Computed values

[MS-B86bl] hexagonal Hf₄SnC₂As [#187]: density of electronic states g(E) within roughly 0.4 eV on either side of the Fermi level = 0.322 states/eV per atom
[WC] hexagonal ZrCuAl(112̄0) surface [#187], 4.2 Å thick film: density of electronic states g(E) within roughly 0.4 eV on either side of the Fermi level = 1.103 states/eV per atom